We ran PET-MAD-S 1.6 (machine-learned potential) on K2Cd2PSb in P3m1 and found that its lowest optical phonon at the zone centre (negative if imaginary) is 21.98 cm⁻¹.
When CoCu in P-6m2, no. 187 is calculated with DFT (PBEsol), the net magnetic moment is 0.8 μB/atom.
We ran PET-OMat-S (machine-learned potential) on TiN (+3% uniaxial strain along [001]) and found that its energy relative to the unstrained cell is 10.78 meV/atom and its uniaxial stress, positive in tension is 11.46 GPa.
We ran HSE06@PBE on Ba2BiTaSe6 in Fm-3m, no. 225 and found that its computed smallest direct gap is 1.562 eV.